Simulation summary

Calculations on CsNaTiO3 (Cmcm) with Boltzmann transport with scattering in proportion to the density of states (r²SCAN's bands fitted to HSE06's, with spin-orbit coupling) yield a thermoelectric power for 10²¹ electrons/cm³ at 600 K assuming a relaxation time inversely proportional to the density of states of -71 μV K⁻¹ and a p-type Seebeck coefficient S (p = 10²¹ cm⁻³, T = 600 K, τ⁻¹ ∝ DOS) of 152 μV K⁻¹.